Computed values

a-HfO2 with OH at 6.7 per nm², then fluorine-substituted (F for OH, 3.3 per nm²), recoil ejection of HfF2 from the surface, single trajectory, E_recoil = 13.9 eV, HfF2 with its bridging ligands kicked collectively along the outward normal, 4 Hf–O + 1 F–Hf bonds to the surface, Hf depth 1.91 Å below the top atom, cell area 1.19 nm², 0 K, leaving fragment = kicked atoms + ligands still attached − any lost by r2SCAN molecular dynamics (remark: may be off, as the trajectory didn't conserve energy well; a learned potential made the glass) => surface-normal kinetic energy of the escaping fragment at 263.28 fs 0.28 eV